First-principles data

Task: estimate the r2SCAN result for an In atom (bonded to 6 O; 2.90 Å from the defect) at an O vacancy with one H 4.3 Å away (charge -1; as H on metal; the missing O was bonded to 2 In and 1 Ga; the metals nearest to the vacant site are In at 1.8 Å, In at 2.0 Å, In at 2.2 Å, In at 2.3 Å and In at 3.8 Å) in amorphous In-Ga oxide (In:Ga = 2:1) (remark: not checked against measurements; a learned potential made the glass; it may ionize in a larger cell; metals trap two of the electrons, and in HSE06 such forms are almost never as stable as charge +1; without the cell's charged background, about 0.2 eV higher per unit of positive charge; with the core hole its sign may differ).
Answer: In 1s binding energy shift in the initial-state approximation, relative to the In mean in the pristine film 0.07 eV and initial-state contribution to the In 1s binding energy shift, referenced to the same atom with no defect present 0.12 eV

Q: What does r2SCAN give for a complex of germanium substituting for aluminum and calcium substituting for aluminum (Ge(Al)–Ca(Al)) in wurtzite aluminium nitride (charge 0, atom: Ge with 4 N at 1.81 to 1.89 Å, part of the defect)?
A: The ground-state Bader charge of Ge is 2.03 e.

Q: What does r2SCAN give for diffusion of interstitial gallium in zirconium boride [P6/mmm, hexagonal]?
A: The local magnetic moment on Ga in the most stable configuration is 0 μ_B, the relaxation volume in the lowest-energy state is 23.6 Å3, the shortest Ga–B interatomic distance in the most stable configuration is 2.04 angstrom and the shortest Ga–Zr interatomic distance in the most stable configuration is 2.63 angstrom.

Q: What does r2SCAN give for a Zn atom (neighbours O at 1.96, 1.97 and 2.01 Å; H at 1.66 Å; nearest metal Zn at 2.75 Å; 1.66 Å from the defect) at an O vacancy holding one H (charge -1; as H on metal; the missing O was bonded to 2 In and 2 Zn; nearest metals Zn at 1.7 Å, Zn at 2.0 Å, In at 2.3 Å, In at 2.4 Å and Ga at 3.5 Å) in amorphous phase of In-Ga-Zn-O with 5:1:3 cation stoichiometry (remark: such values missed their lab check; a learned potential made the glass; it may ionize in a larger cell; metals trap two of the electrons, and in HSE06 such forms are almost never as stable as charge +1)?
A: The C_Q (e²qQ/h) of ⁶⁷Zn is 9.2 MHz and the electric field gradient asymmetry parameter is 0.08.

Q: What does ωB97X-D3(BJ) give for the transition state (TS) of the gas-phase silylation Sc(N(CH3)2)3 + Si2H6 → Sc(N(CH3)2)2(SiH3) + SiH3N(CH3)2 (step 2 of the 2-step path with 2S+1 = 1)?
A: The Si–N separation for the bond created by the reaction is 1.88 angstrom and the Si-N MBO (bond formed on reaction) is 0.69.

Task: estimate the r2SCAN result for the recoil ejection of H2O from the surface of reconstructed amorphous Al2O3 with OH, plus 5.4 HF per nm² (centre-of-mass kick of H2O away from the surface along its normal, not covalently bonded, O lying 0.96 Å below the highest atom, 1.11 nm² cell, 0 K) (remark: not checked against measurements; a learned potential made the glass).
Answer: neutral H2O removal energy at frozen geometry 1.21 eV

Task: estimate the r2SCAN-D4//ωB97X-D3(BJ) result for the gas-phase dissociative electron attachment e⁻ + CrO2(OH)(OtBu) → CrO2(OtBu) + OH⁻ (remark: not checked against measurements; the double hybrid and the other functionals disagree).
Answer: thermodynamic threshold (T = 0 K) 2.18 eV

Q: What does HSE06 give for bismuth substituting for selenium (Bi(Se)) in cristobalite-like germanium(IV) selenide [I-42d, tetragonal] (remark: not checked against measurements)?
A: The minimum stable charge q_min is -1 e.

Q: What does HSE06 on r2SCAN geometries give for a Ga atom (neighbours O at 1.80, 1.82 and 1.86 Å; H at 1.69 Å; nearest metal Ga at 3.15 Å; 1.69 Å from the defect) at an O vacancy with one H 3.2 Å away (charge -1; as H on metal; the missing O was bonded to 3 In and 1 Ga; the metals nearest to the vacant site are Zn at 1.4 Å, In at 1.8 Å, In at 2.3 Å, Ga at 3.0 Å and Ga at 3.5 Å) in amorphous InGaZnO4 of low density (5.53 g/cm³) (remark: such values missed their lab check; a learned potential made the glass; metals trap two of the electrons, and in HSE06 such forms are almost never as stable as charge +1; includes a lasting rearrangement of the glass)?
A: The ⁷¹Ga QCC (C_Q) is -21.5 MHz and the electric field gradient asymmetry parameter is 0.78.

Q: What does r2SCAN+rVV10 give for the reaction O-H* + NbF5 → O-NbF4* + HF (first ligand exchange) on (-111) surface of monoclinic HfO2, hydroxylated with 2.3 terminal and 2.3 bridging OH per nm² (A_cell = 1.31 nm²)?
A: The zero-point energy of the transition state relative to that of the isolated reactants is -0.01 eV and the ΔZPE (separated reactants → separated products) is -0.04 eV.

Task: estimate the r2SCAN+rVV10 result for the etch step (*O)2SiF2 + HF(g) + NH3(g) → (*O)SiF3 + *OH + NH3(g) (HF breaking the Si-O back bond, with NH3 as the proton's relay; once the site has reacted with 1 HF) on (101) face of α-cristobalite SiO2 carrying 4.9 NH2 per nm² (A_cell = 1.63 nm²) (remark: not checked against measurements; the surface is metastable, as it has a lower form).
Answer: ΔE_ads of the co-adsorbed reactant pair (negative if favorable) -1.30 eV and overall reaction energy at the best site identified (reactants and products both separated) -0.50 eV

Task: estimate the r2SCAN+rVV10 result for a free-standing (111) film of 5 cation layers cut from non-polar orthorhombic (Pbcn) ZrO2 (indexed on a 5.0 × 5.6 × 5.2 Å cell, with 2 × (O replaced by NH) on each face per 48 Å² cell) (remark: not checked against measurements; the Pbcn crystal isn't quite a minimum; the bare film is only metastable; it may have no barrier to the lower form; sensitive to the arrangement of H; only metastable).
Answer: ΔIP vs. bare film (bulk VBM reference, mean of both surfaces) -0.59 eV

Q: What does r2SCAN with semicore states give for a Ga atom (bonded to 4 O at 1.82 to 1.92 Å) in amorphous In-Ga-Zn oxide (In:Ga:Zn = 1:3:2) (defect-free, quenched sample 8) (remark: such values missed their lab check; a learned potential made the glass)?
A: The ⁷¹Ga QCC (C_Q) is 22.7 MHz.

Q: What does r2SCAN give for a Ga atom (bonded to 5 O; to 4 O without the defect; 3.71 Å from the defect) at interstitial H (charge -1; as a hydroxyl; nearest metals Zn at 2.4 Å, Ga at 2.5 Å, Ga at 2.6 Å, Zn at 2.7 Å and Ga at 3.0 Å) in amorphous Ga-Zn oxide (Ga:Zn = 1:1) (remark: not checked against measurements; a learned potential made the glass; metals trap two of the electrons; includes a lasting rearrangement of the glass; without the cell's charged background, about 0.2 eV higher per unit of positive charge; with the core hole its sign may differ)?
A: The Ga 1s binding energy shift in the initial-state approximation, relative to the Ga mean in the pristine film is 0.19 eV and the initial-state contribution to the Ga 1s binding energy shift, referenced to the same atom with no defect present is 0.07 eV.

Q: What does PBE0-D3(BJ)//ωB97X-D3(BJ) give for the post-reaction complex for the gas-phase ligand metathesis MoH(O)2Br + SiH4 → MoH2(O)2 + SiH3Br (multiplicity = 1) (remark: not checked against measurements)?
A: The H(298 K) − ΣH(free reactants, 298 K) is 26.4 kJ mol⁻¹.

Q: What does RPBE give for a complex of a titanium vacancy defect and nitrogen at an interstitial site (v(Ti)–N(i)) in titanium disilicide [Cmcm, orthorhombic] (remark: not checked against measurements)?
A: The formation energy relative to the most stable N site in the extreme Ti-rich limit, where a native defect has zero formation energy is 1.94 eV, the formation energy relative to the most stable N site in the extreme Si-rich limit, where a native defect has zero formation energy is 0.00 eV and the formation energy relative to the most stable N site, at the midpoint of the chemical potential range is 0.30 eV.

Task: estimate the LAK on r2SCAN geometries result for an O atom (bonded to 2 Ga and 1 Zn; 2.66 Å from the defect) at an O vacancy (charge 0; the missing O was bonded to 2 Ga and 1 Zn; nearest metals Zn at 1.3 Å, Ga at 1.6 Å, Ga at 2.8 Å, Ga at 3.2 Å and Ga at 3.5 Å) in amorphous Ga-Zn oxide (Ga:Zn = 2:1) (remark: such values missed their lab check; a learned potential made the glass; includes a lasting rearrangement of the glass).
Answer: ¹⁷O NMR quadrupolar coupling parameter C_Q 3.85 MHz

Task: estimate the rev-vdW-DF2 result for the dissociation step *Rh(CH2CHCH2)(CO)2 → *Rh(CH2CHCH2)(CO) + *CO on O/Rh(211) with 7.5 O atoms per nm² already on the surface (slab cell with a surface area of 1.07 nm²) (remark: the layer rearranges into a higher form than its reference, and a lower one may exist).
Answer: dTS(Rh-C), breaking bond 2.50 angstrom, magnitude of the imaginary vibrational wavenumber at the saddle point, slab kept rigid 129 cm-1, net Bader charge of the adsorbate at the transition state -0.04 e and ZPVE correction to the forward barrier height -0.04 eV

Task: estimate the r2SCAN result for boron substituting for oxygen (B(O)) in B-niobia [C2/c, monoclinic] (site 8f (2 × Nb, mean bond length 1.94 Å)) (remark: a lower state may be missing).
Answer: unpaired-spin count for q = +5 0.0, unpaired-spin count for q = +4 1 and on-site magnetic moment of B in the +4 charge state, integrated over the PAW sphere 0.00 μ_B

Task: estimate the r2SCAN result for an H atom (of a hydroxyl; nearest O at 1.002 and 1.59 Å; its O has Zn at 2.04 Å (which has 5 O), Zn at 2.04 Å (4 O), Zn at 2.09 Å (4 O)) at interstitial H (charge -1; as a hydroxyl; nearest metals Zn at 2.3 Å, Zn at 2.5 Å, Zn at 2.5 Å, Zn at 2.6 Å and Ga at 2.9 Å) in amorphous phase of In-Ga-Zn-O with 1:1:4 cation stoichiometry (remark: such values missed their lab check, which had only other elements; a learned potential made the glass; it may ionize in a larger cell; metals trap two of the electrons, and in HSE06 such forms are almost never as stable as charge +1; includes a lasting rearrangement of the glass).
Answer: nuclear quadrupole coupling constant C_Q of ²H 0.185 MHz and electric field gradient asymmetry parameter 0.06

Q: What does RPBE//rev-vdW-DF2 give for the reaction Ni(EtCp)2(g) + 5 chd(g) → Ni(s) + 2 EtCpH(g) + 5 C6H6(g) + 4 H2(g) (EtCpH: 1-ethylcyclopentadiene, chd: 1,3-cyclohexadiene) (remark: this method missed its lab check, putting depositions too far uphill)?
A: The ΔE_rxn (electronic) is -2.42 eV, the reaction free energy at 200 °C with each gas at 1 bar is -6.09 eV, the reaction free energy at 300 °C with each gas at 1 bar is -6.67 eV and the reaction free energy at 400 °C with each gas at 1 bar is -7.27 eV.

Q: What does rev-vdW-DF2 give for the band of the antisymmetric deformation of CH3 bonded to C (2 modes per cell) at the reacting site after the step EtSH → SEt* + H* (EtSH dissociates at a bond to H) on bare Mo(110) (1.1 nm² cell) (remark: not checked against measurements; the product may have lower forms)?
A: The out-of-plane IR intensity per cell is 3.3 km/mol.

Q: What does r2SCAN-D4//ωB97X-D3(BJ) give for the gas-phase oxygen atom transfer (OAT) reaction of Pt(CH3)2(CO)2 with N2O forming PtO(CH3)2(CO)2 and N2 (remark: the same calculation in ωB97M-V missed its lab check on transition metals' reaction enthalpies; a species has a lower, rearranged form)?
A: The ΔrH(298 K) is 65.3 kJ mol⁻¹.

Task: estimate the RPBE//rev-vdW-DF2 result for the reaction Ti(CH3)Cp2* → TiCp2* + CH3* on N/Ti-terminated TiN(100) (remark: the barrier may be far too high, as the path may not begin at the reactant's lowest pose).
Answer: activation energy from the adsorbed reactant 1.09 eV

Q: What does LC-ωPBE-D3(BJ)/SMD//B3LYP-D4 with no outer waters give for the aqueous conversion of [Zr(C4H5NO4)(OH)2(H2O)2] (pentagonal bipyramidal, singlet, ligand bound by 1 amine N and 2 carboxyl O) to [Zr(C4H5NO4)(OH)2(H2O)] (octahedral, singlet, ligand bound by 1 amine N and 2 carboxyl O) (balanced by liquid water; ligand, in any protonation state: iminodiacetate) (remark: not checked against measurements)?
A: The standard-state Gibbs free energy change (25 °C) is 4.4 kJ mol⁻¹.

Task: estimate the RPBE on r2SCAN geometries result for magnesium substituting for molybdenum (Mg(Mo)) in molybdenum monocarbide [P-6m2, hexagonal] (Δμi ≤ 0 and vacancy E_f ≥ 0 as the only bounds on the rich limits, no limits from other compounds) (remark: not checked against measurements).
Answer: dissolution energy of Mg from bulk Mg (Mo-rich) 3.44 eV and dissolution energy of Mg from bulk Mg (C-rich) 3.08 eV

Q: What does r2SCAN-D4/SMD//B3LYP-D4 give for the aqueous reaction HF + H16GeSi9 (SMILES [SiH2]1[SiH]2[SiH2][SiH]3[SiH2][SiH]1[SiH2][GeH]([SiH2]2)[SiH2]3) → H17FGeSi9 (SMILES F[SiH2][SiH]1[SiH2][SiH]2[SiH2][GeH2][SiH2][SiH]([SiH2]1)[SiH2]2) (in pure water, 1 M undissociated molecules, continuum solvation only) (remark: checked against only a few measurements; the continuum hydrates HF too weakly)?
A: The Gibbs free energy of reaction at 25 °C is -42.2 kJ mol⁻¹.

Task: estimate the ωB97X-D3(BJ) result for the gas-phase protolysis Rh(EtCp)(CO)2 + PH3 → Rh(PH2)(CO)2 + EtCpH (EtCpH: 1-ethylcyclopentadiene).
Answer: new Rh–P bond length in the first product 2.27 angstrom, Mayer bond order (MBO) of the newly formed Rh–P bond in the first product 0.99, net atomic charge of Rh in the first product by Hirshfeld partitioning 0.16 e, H–C internuclear separation for the new bond in the second-listed product 1.11 angstrom and Mayer bond order of the new H-C bond in the second product 0.92

Q: What does HSE06 on r2SCAN geometries give for Na_Ga at an a-type edge threading dislocation in gallium mononitride [P6_3mc, hexagonal] (Burgers vector 1/3⟨11-20⟩, line along [0001], glide plane (1-100), core structure: 8 ring, one defect per 10.4 Å of line) (remark: not checked against measurements)?
A: The equilibrium charge state q at the dislocation core for EF = E_VBM + Eg/2 is -1 e, the most stable charge state in the bulk with the Fermi level at mid-gap is -2 e, the core-site defect level (0/-1) above bulk Ev is 1.20 eV, the core-site defect level (-1/-2) above bulk Ev is 1.99 eV, the (+1/0) transition level above the bulk valence band maximum for the defect in bulk material is 0.51 eV and the (0/-1) transition level above the bulk valence band maximum for the defect in bulk material is 0.97 eV.

Task: estimate the optB86b-vdW on r2SCAN geometries result for zirconium diffusion via vacancies in titanium carbosilicide [P6_3/mmc, hexagonal] (substituting for Si, as a complex with a vacant Si site) (remark: not checked against measurements).
Answer: Eb(solute–vacancy), with Eb > 0 for attraction -0.07 eV

Q: What does r2SCAN+rVV10 give for the reaction Ti-O + HCl → Ti-Cl + H-O of one molecule with one Ti-O bond in amorphous TiO2 (at one 1.92 Å bond picked for a low transition state, with the attacked Ti bonded to 5 O, and the leaving O to 3 Ti at angles of 101° and 131° to the bond) (remark: a learned potential made the glass)?
A: The ZPE(pre-reaction complex) − ZPE(free molecule) − ZPE(empty glass) is 0.06 eV.

Task: estimate the optB86b-vdW on r2SCAN geometries result for palladium diffusion via vacancies in zirconium(III) nitride [Fm-3m, cubic] (substituting for N, as a complex with a vacant N site) (remark: the same calculation in r2SCAN missed its lab check).
Answer: diffusion activation energy at constant vacancy concentration 3.38 eV